Simulation summary

Formula & Space group & Case & Functional & Remark & Result \\
\hline
tetragonal Hf$_4$ScZn$_5$ & P4/mmm, #123 & (1 0 1) slab, 9.6 Å film & PBEsol & - & density of states within about 0.2 eV of the Fermi level 0.979 states/eV per atom \\
NbIr2 & I41/amd & (001) surface, 18.0 Å film & PBEsol & - & density of states within about 0.2 eV of the Fermi level 0.635 states/eV per atom \\
AlB2 & - & (11-20) film, about 8 Å thick, with Sc for the outermost Al & HSE06 & - & density of states within about 0.2 eV of the Fermi level 0.169 states/eV per atom \\
tetragonal AgCaSr & I4mm, #107 & (1 0 0) slab, 5.7 Å film & PBEsol & - & density of states within about 0.2 eV of the Fermi level 0.849 states/eV per atom \\
HfPtGe & P-62m & (10-10) surface, 17.4 Å film & PBEsol & - & density of states within about 0.2 eV of the Fermi level 0.574 states/eV per atom \\
hexagonal close-packed Ba & - & (10$\bar{1}$0) slab, 3.8 Å film & LDA & - & density of states within about 0.2 eV of the Fermi level 2.942 states/eV per atom \\
TiRhAs & P-62m & (10-10) surface, 22.3 Å film & PBEsol & - & density of states within about 0.2 eV of the Fermi level 0.765 states/eV per atom \\
tetragonal AsCaFRu & P4/nmm, #129 & (1 0 0) slab, 12.1 Å film & r2SCAN & - & density of states within about 0.2 eV of the Fermi level 0.288 states/eV per atom \\
Sr3MgIn2 & - & (110) film, about 9 Å thick, with Al for the outermost In & HSE06 & doubtful & density of states within about 0.2 eV of the Fermi level 0.720 states/eV per atom \\
tetragonal AgBaSn & P4/nmm, #129 & (1 0 0) slab, 9.7 Å film & r2SCAN+SOC & - & density of states within about 0.2 eV of the Fermi level 0.689 states/eV per atom \\
orthorhombic LaSTe$_2$ & Cmcm, #63 & ultrathin sheet, 1 layer & optB88-vdW & - & density of states within about 0.2 eV of the Fermi level 0.184 states/eV per atom \\
tetragonal AgSi$_2$SrZn & I$\bar{4}$m2, #119 & - & r2SCAN & - & density of states within about 0.2 eV of the Fermi level 0.219 states/eV per atom \\
Au2Ag3Zn6 & C2/m & (100) surface, 12.5 Å film & v2-sregTM & - & density of states within about 0.2 eV of the Fermi level 0.289 states/eV per atom \\
monoclinic O$_3$TiW & C2/m, #12 & - & r2SCAN & - & density of states within about 0.2 eV of the Fermi level 0.566 states/eV per atom \\
hexagonal Rh$_3$Sn & P6$_3$/mmc, #194 & - & LDA & - & density of states within about 0.2 eV of the Fermi level 0.848 states/eV per atom \\
orthorhombic Si$_3$Ti$_2$V & Amm2, #38 & - & HSE06 & - & density of states within about 0.2 eV of the Fermi level 0.352 states/eV per atom \\
W2IrPt & P4/mmm & (110) surface, 5.8 Å film & r2SCAN & doubtful & density of states within about 0.2 eV of the Fermi level 0.871 states/eV per atom \\
rhombohedral Ni$_2$Sn$_3$ & R$\bar{3}$c, #167 & - & PBEsol & - & density of states within about 0.2 eV of the Fermi level 0.480 states/eV per atom \\
WRh3 & P63/mmc & (10-11) surface, 15.9 Å film & r2SCAN & - & density of states within about 0.2 eV of the Fermi level 0.876 states/eV per atom \\
Ti6C2O & P42/mnm & (001) surface, 13.7 Å film & HSE06 & - & density of states within about 0.2 eV of the Fermi level 0.447 states/eV per atom \\
tetragonal AgIn$_4$Rh$_5$ & P4/mmm, #123 & (1 0 1) slab, 12.5 Å film & HSE06 & - & density of states within about 0.2 eV of the Fermi level 0.282 states/eV per atom \\
orthorhombic Ag$_5$Cu$_4$ & Fmm2, #42 & (0 1 0) slab, 17.6 Å film & PBEsol & - & density of states within about 0.2 eV of the Fermi level 0.267 states/eV per atom \\
rhombohedral Ag$_3$Pt & R$\bar{3}$m, #166 & (11$\bar{2}$0) slab, 7.0 Å film & HISS & doubtful & density of states within about 0.2 eV of the Fermi level 0.243 states/eV per atom \\
tetragonal Nb$_2$PdSi$_2$ & P4/mbm, #127 & (1 0 0) slab, 12.8 Å film & r2SCAN & - & density of states within about 0.2 eV of the Fermi level 0.661 states/eV per atom \\
hexagonal Cu$_4$Sc$_3$Si$_2$ & P$\bar{6}$2m, #189 & - & vdW-DF2 & - & density of states within about 0.2 eV of the Fermi level 0.561 states/eV per atom \\
tetragonal Hf$_2$IrTa & P4/mmm, #123 & (1 1 0) slab, 9.2 Å film & r2SCAN+rVV10 & - & density of states within about 0.2 eV of the Fermi level 0.772 states/eV per atom \\
tetragonal O$_4$RuTa & I4$_1$md, #109 & (1 1 0) slab, 7.2 Å film & PBEsol & - & density of states within about 0.2 eV of the Fermi level 0.521 states/eV per atom; spin polarisation near the Fermi level -24.64 %; largest spin moment on one atom 0.611 μB \\
hexagonal AsIrZr & P$\bar{6}$m2, #187 & (11$\bar{2}$0) slab, 10.8 Å film & r2SCAN & - & density of states within about 0.2 eV of the Fermi level 0.464 states/eV per atom \\
monoclinic AlIn$_2$Sb$_3$ & Cm, #8 & - & HSE12s+SOC & - & density of states within about 0.2 eV of the Fermi level 0.363 states/eV per atom \\
trigonal In$_3$Pt$_2$ & P$\bar{3}$m1, #164 & (10$\bar{1}$0) slab, 7.9 Å film & LDA & - & density of states within about 0.2 eV of the Fermi level 0.329 states/eV per atom \\
hexagonal AlC$_2$PV$_4$ & P$\bar{6}$m2, #187 & (11$\bar{2}$0) slab, 7.4 Å film & HSE06 & - & density of states within about 0.2 eV of the Fermi level 0.391 states/eV per atom \\
Y2Au2Bi & P4/mbm & - & MS-PBEl & - & density of states within about 0.2 eV of the Fermi level 0.521 states/eV per atom \\